With r2SCAN meta-GGA, we obtain for BaZrNbSe5 (P-1) (remark: the magnetic order is undecided) a net magnetic moment of 0.01 μB per atom.